P3221 SiO2(01-11) on top of C2/m MgV2O6(001) by r²SCAN+rVV10 => work of separation W_sep 1.30 J/m^2, interfacial dipole energy 0.93 eV
CrIrSbO6 (space group P42nm), 193Ir Mössbauer spectrum by r²SCAN => quadrupolar splitting for Ir -4.37 mm/s, electric field gradient (EFG) V_zz at iridium nuclei -26.3 ×10²¹ V/m², Ir-site field-gradient asymmetry parameter 0.69
Mg2HfNi9 (space group R-3m, No. 166) by r²SCAN + spin-orbit coupling => orbital contribution to the Hf magnetic moment with spins oriented along the c axis -0.002 Bohr magnetons, orbital magnetic moment of hafnium with spins along the a axis -0.007 Bohr magnetons
Na2CuP (space group Cmcm), holes by HSE06 + spin-orbit coupling => S (600 K, doping 1e+18 cm⁻³) 579 μV/K, S (600 K, doping 1e+19 cm⁻³) 384 μV/K, S (600 K, doping 1e+20 cm⁻³) 211 μV/K, S (600 K, doping 1e+21 cm⁻³) 112 μV/K